Calculated properties

[r²SCAN+rVV10] ordered CdSe0.75S0.25 (space group I-42m): D_calc = 5.42 g/cm3, energy relative to the most stable decomposition products = 3 meV/atom, cohesive energy of the solid = 2.79 eV atom⁻¹
[r²SCAN] matlockite-type BaBrF (space group P4/nmm): D_calc = 5.13 g/cm3, energy relative to the most stable decomposition products = -66 meV/atom, cohesive energy of the solid = 4.86 eV atom⁻¹; vs lab value: density 4.96 g/cm³ (291 K)
[r²SCAN] iron distannide (space group I4/mcm): D_calc = 8.42 g/cm3, energy relative to the most stable decomposition products = 127 meV/atom, cohesive energy of the solid = 3.57 eV atom⁻¹, electronic density of states at the Fermi level N(E_F) = 0.19 per eV per atom
[r²SCAN+rVV10] ordered Mg0.25Zn0.75Se (space group I-42m): D_calc = 4.78 g/cm3, energy relative to the most stable decomposition products = 17 meV/atom, cohesive energy of the solid = 3.18 eV atom⁻¹